With transition-state theory on optB88-vdW//r2SCAN+rVV10, we obtain for tricarbonyl(trimethylenemethane)ruthenium adsorbed on a full inhibitor layer of phenol (bound by phenol + OH* → C6H5O* + H2O; 4.1 per nm²) on OH-terminated amorphous SiO2 (4.1 OH nm⁻²) (1.45 nm² cell) (remark: not checked against measurements; one patch of a glass that a learned potential made; the slab has a lower form; with estimated vibrations) a common logarithm of k_des in s⁻¹ for the molecularly adsorbed species leaving intact at 150 °C of 10.2, a common logarithm of k_des in s⁻¹ for the molecularly adsorbed species leaving intact at 250 °C of 11.6 and a common logarithm of k_des in s⁻¹ for the molecularly adsorbed species leaving intact at 350 °C of 12.5.
Calculations on the reaction MoCl5 → MoCl4* + Cl* on Co(0001) surface with a full monolayer of hydrogen adsorbed at fcc sites (0.84 nm² cell) with RPBE//r2SCAN+rVV10 (remark: r2SCAN+rVV10 missed its lab check on barriers; the saddle may be that of another motion) yield an E_TS relative to the separated reactants of 0.96 eV.
Calculations on the reaction Mn(EtCp)2 → Mn(EtCp)* + EtCp* (Mn(EtCp)2 = bis(ethylcyclopentadienyl)manganese) on clean ruthenium (0001) surface (1.01 nm² cell, gas at 10 Pa) with transition-state theory on r2SCAN+rVV10 (remark: this method missed its lab check on sticking probabilities; crowded by its periodic images; from a constrained structure, not a true saddle; the adsorbed molecule has a nearly broken bond; with estimated vibrations) yield a base-10 logarithm of the Arrhenius A factor for reaction from the adsorbed precursor state in s⁻¹ at 250 °C of 13.1 and a decadic logarithm of the rate coefficient in s⁻¹ for reaction out of the adsorbed state at 250 °C of 6.7.
Calculations on the reaction O-H* + Mo(MeCp)(CO)2(NO) → O-Mo(CO)2(NO)* + MeCpH (Mo(MeCp)(CO)2(NO) = dicarbonyl(methylcyclopentadienyl)(nitrosyl)molybdenum) on amorphous MoO3 with 4.1 OH per nm² (a model of molybdenum's native oxide) (1.46 nm² cell) with r2SCAN+rVV10 (remark: not checked against measurements; a structure isn't fully relaxed; one patch of a glass that a learned potential made) yield a net reaction energy with reactants and products at infinite separation of -0.13 eV and a product desorption energy of 0.85 eV.
Calculations on the reaction Si2H6 → SiH2(SiH3)* + H* on Ge(100)-(2×1), with one H on each dimer atom (1.28 nm² cell) with HSE06-D3(BJ)//r2SCAN+rVV10 with a ωB97M-V cluster correction (remark: not checked against measurements) yield a reaction energy before product desorption, relative to the separated reactants of -0.39 eV.
With transition-state theory on rev-vdW-DF2//r2SCAN+rVV10, we obtain for MoCl5 adsorbed on a full inhibitor layer of (dimethylamino)dimethyl(3,3,3-trifluoropropyl)silane (bound by SiMe2(C2H4CF3)(NMe2) → SiC7H15NF3* + ½ H2; 2.0 per nm²) on bare Mo(110) (1.54 nm² cell) (remark: not checked against measurements; the adsorbed precursor is ionized, so this holds only at about one per cell; with estimated vibrations) an Arrhenius desorption activation energy of the intact molecule at 400 °C of 1.53 eV, a common logarithm of k_des in s⁻¹ for the molecularly adsorbed species leaving intact at 250 °C of 2.1, a common logarithm of k_des in s⁻¹ for the molecularly adsorbed species leaving intact at 400 °C of 5.4 and a common logarithm of k_des in s⁻¹ for the molecularly adsorbed species leaving intact at 550 °C of 7.5.
With optB88-vdW//r2SCAN+rVV10, we obtain for the reaction MoOF4 → MoOF3* + F* on bare cubic TaN(100), distorted (1.54 nm² cell) (remark: not checked against measurements; its electronic state is in doubt; the ideal slab's distortion is peculiar to this cell) a reaction energy before product desorption, relative to the separated reactants of -6.28 eV.
With transition-state theory on r2SCAN+rVV10, we obtain for the reaction Ru(EtCp)2 → Ru(EtCp)* + EtCp* (Ru(EtCp)2 = bis(ethylcyclopentadienyl)ruthenium) at a full inhibitor layer of butanethiol (bound by BuSH + OH* → C4H9S* + H2O; 5.5 per nm²) on (0001)-oriented wurtzite ZnO with a hydroxyl-terminated surface carrying 5.6 bridged OH groups/nm² (1.44 nm² cell, gas at 10 Pa) (remark: not checked against measurements; from a constrained structure, not a true saddle; the final products' energy is unknown; the polar slab has an unscreened field; with estimated vibrations) a log₁₀ of the net reaction rate per surface site (s⁻¹) at 150 °C, side reactions ignored of -114.0, a log₁₀ of the net reaction rate per surface site (s⁻¹) at 250 °C, side reactions ignored of -92.4 and a log₁₀ of the net reaction rate per surface site (s⁻¹) at 350 °C, side reactions ignored of -77.6.
Calculations on the reaction Ru(cymene)(chd·H)* + H2 → Ru(chd·H)(H2)* + cymene (with the co-reactant's H-H bond parted) on hydroxylated monoclinic ZrO2(-111), with 4.5 bridging OH per nm², carrying the product of O-H* + Ru(cymene)(chd) → O-Ru(cymene)(chd·H)* (1.33 nm² cell, gas at 10 Pa) with transition-state theory on HSE06-D3(BJ)//r2SCAN+rVV10 (remark: not checked against measurements; a higher saddle may lie on the way; a lower path may exist; the adsorbed product is no minimum; the saddle covers only part of the step) yield a log₁₀ of the net reaction rate per surface site (s⁻¹) at 150 °C, side reactions ignored of -14.3, a log₁₀ of the net reaction rate per surface site (s⁻¹) at 250 °C, side reactions ignored of -9.9, a log₁₀ of the net reaction rate per surface site (s⁻¹) at 350 °C, side reactions ignored of -6.9 and a log₁₀ of the net reaction rate per surface site (s⁻¹) at 450 °C, side reactions ignored of -4.8.
With transition-state theory on optB88-vdW//r2SCAN+rVV10, we obtain for the reaction [C4H10O3Si]H* + HfCl4 → [C4H10O3Si]HfCl3* + HCl at a full inhibitor layer of butyltrihydroxysilane (bound by Si(nBu)(OH)3 + OH* → SiC4H11O3* + H2O; 4.2 per nm²) on OH-terminated amorphous HfO2 (6.7 OH nm⁻²) (1.19 nm² cell, gas at 10 Pa) (remark: not checked against measurements; from a constrained structure, not a true saddle; one patch of a glass that a learned potential made; the products lie above the transition state; the reference layer relaxed to a lower form; the separated products may be too high; with estimated vibrations) a log₁₀ of the net reaction rate per surface site (s⁻¹) at 150 °C, side reactions ignored of -0.8, a log₁₀ of the net reaction rate per surface site (s⁻¹) at 250 °C, side reactions ignored of -0.7 and a log₁₀ of the net reaction rate per surface site (s⁻¹) at 350 °C, side reactions ignored of -0.8.
With transition-state theory on r2SCAN+rVV10, we obtain for the reaction AlMe2(OiPr) → AlMe(OiPr)* + Me* (AlMe2(OiPr) = isopropoxodimethylaluminium) at a full inhibitor layer of acetylacetone (enol) (bound by Hacac → C5H7O2* + ½ H2; 2.7 per nm²) on clean copper (111) surface (1.48 nm² cell, gas at 10 Pa) (remark: not checked against measurements; from a constrained structure, not a true saddle; the inhibitors move aside, over an unknown barrier; the top may be a constrained point on the way into the layer; with estimated vibrations) a decadic logarithm of the rate coefficient in s⁻¹ for reaction out of the adsorbed state at 250 °C of 1.9.
Calculations on the reaction Mo(NtBu)2(NMe2)* + H2 → MoH(NtBu)(NHtBu)(NMe2)* on Cu2O(100) with 5.6 bridging OH per nm² (a model of copper's native oxide), carrying the product of O-H* + Mo(NtBu)2(NMe2)2 → O-Mo(NtBu)2(NMe2)* + HNMe2 (1.43 nm² cell) with optB88-vdW//r2SCAN+rVV10 (remark: not checked against measurements; a higher saddle may lie on the way) yield an activation energy from the adsorbed state of 0.92 eV and an E_TS relative to the separated reactants of 0.80 eV.
With r2SCAN+rVV10, we obtain for the reaction C4H10O3P* + H2O → BuPO3H2 + OH* at a full inhibitor layer of butylphosphonic acid (bound by BuPO3H2 + H* → PC4H10O3* + H2; 5.1 per nm²) on H-terminated Si(100)-(2×1), one H per surface dimer atom (1.18 nm² cell) a d_TS(H–O) of the bond formed in the reaction of 1.06 angstrom, a d_TS(O–Si) of the bond formed in the reaction of 1.71 angstrom, a d_TS(O–H) of the bond cleaved in the reaction of 1.40 angstrom, a d_TS(O–Si) of the bond cleaved in the reaction of 2.56 angstrom, a lower bound on ν_imag of the transition state of 66 cm⁻¹ and a ZPE(TS) − ZPE(separated reactants) of 0.04 eV.
With r2SCAN+rVV10, we obtain for the reaction aniline → NHPh* + H* (by N-H scission) on bare CoSi2(111) slab with a Si-Co-Si top trilayer (1.10 nm² cell) a d_TS(N–H) of the bond cleaved in the reaction of 1.44 angstrom and a lower bound on ν_imag of the transition state of 1228 cm⁻¹.
Calculations on the reaction Ru(PhEt)* + H2 → RuH(PhEt·H)* on amorphous Si3N4 with 4.3 NH2 and 4.3 NH per nm², carrying the product of Ru(PhEt)(Et-chd) → Ru(PhEt)* + Et-chd (1.16 nm² cell, gas at 10 Pa) with transition-state theory on HSE06-D3(BJ)//r2SCAN+rVV10 (remark: not checked against measurements; a lower path may exist; a spin crossing wasn't calculated; includes a rearrangement of the surface; its edge-sharing tetrahedra may be unusually reactive; one patch of a glass that a learned potential made; the path runs on past a lower product; the precursor's own reaction is doubtful; the product can fall back, so it assumes a further step that takes 1 s; the reference surface relaxed to a lower form; the slab has a lower form; the surface rearranged as it relaxed) yield a log₁₀ of the net reaction rate per surface site (s⁻¹) at 150 °C, side reactions ignored of -8.0, a log₁₀ of the net reaction rate per surface site (s⁻¹) at 250 °C, side reactions ignored of -6.3, a log₁₀ of the net reaction rate per surface site (s⁻¹) at 350 °C, side reactions ignored of -5.3 and a log₁₀ of the net reaction rate per surface site (s⁻¹) at 450 °C, side reactions ignored of -4.8.
Calculations on the reaction O-H* + SiMe2(C2H4CF3)(NMe2) → O-SiMe2(C2H4CF3)* + HNMe2 (SiMe2(C2H4CF3)(NMe2) = (dimethylamino)dimethyl(3,3,3-trifluoropropyl)silane) on OH-terminated amorphous Al2O3 (7.2 OH nm⁻²) (1.11 nm² cell, gas at 10 Pa) with transition-state theory on optB88-vdW//r2SCAN+rVV10 (remark: r2SCAN+rVV10 missed its lab check on sticking probabilities; a higher saddle may lie on the way; one patch of a glass that a learned potential made; the saddle covers only part of the step; the slab has a lower form) yield a log10 of the backward rate constant (s⁻¹) at 250 °C of -3.9.